According to PBEsol, orthorhombic ordered Al0.75In0.25P0.25As0.25Sb0.5 in Amm2, orthorhombic has a Vickers hardness predicted by an empirical model of 4.660 GPa, a polycrystalline longitudinal sound velocity of 4.871 km/s, a transverse elastic wave velocity in the polycrystal of 2.687 km/s and a θ_D from the mean sound velocity of 299.1 K. At the PBEsol level, Ga2AlAsP2 in C2221 shows a Vickers hardness predicted by an empirical model of 7.155 GPa, a polycrystalline longitudinal sound velocity of 5.991 km/s, a transverse elastic wave velocity in the polycrystal of 3.444 km/s and a θ_D from the mean sound velocity of 412.7 K.